First-principles data

Crystal; Symmetry; System; Method; Result
CaAlO(BO3); Ccc2; B on Al's site; r²SCAN with HSE06 band edges; photoluminescence linewidth at room temperature for recombination of a conduction-band electron with the defect in charge state +1 0.88 eV
NaP15; P-1; Ge(P) defect, site 2i at 0.34 0.69 0.93; HSE06; "transition level ε(0/1+) measured from the VBM 0.48 eV; transition level ε(0/1+) measured down from the CBM 1.56 eV; transition level ε(1−/0) measured from the VBM 0.81 eV; transition level ε(1−/0) measured down from the CBM 1.23 eV"